We ran DFT (PBEsol) on HgCd2Mg2S5 (0 1 0) [Cm] (t_film = 6.1 Å) and found that its surface energy σ is 0.50 J/m².

We ran HSE06+D3(BJ) on Mo3WSe6Te2 [Cm] and found that its calculated maximum bandgap in the neighbourhood of the Fermi energy is 1.195 eV and its calculated HOMO-LUMO gap is 1.195 eV.

We ran DFT (r2SCAN) on InAgAu4 [C2/m] and found that its unit cell dimension a is 5.080 Å, its lattice constant b is 8.842 Å, its c-axis lattice parameter is 5.101 Å, its crystal density is 15.44 g/cc, its nearest-neighbor distance averaged over all atoms is 2.930 Å and its mean In–neighbor distance (12 nearest neighbors) is 2.947 Å.

We ran evGW0@r2SCAN on a cobalt-on-silicon substitution in scheelite-type ZrSiO4 (site fraction 1/4) and found that its calculated HOMO-LUMO gap is 2.806 eV.